1. Gd2MgCoO6 [R-3]: r²SCAN+U maximum sphere-projected spin moment 6.86 μ_B
2. Zr3FePd12 [P4/mmm]: r2SCAN maximum sphere-projected spin moment 3.67 μ_B
3. Na6MnS4 [P6_3mc]: r2SCAN maximum sphere-projected spin moment 4.12 μ_B, total energy of the lowest non-AM ordering minus that of the lowest AM ordering -1.1 meV per magnetic atom
4. LaGd3S6 [P2_1/m]: r2SCAN maximum sphere-projected spin moment 6.97 μ_B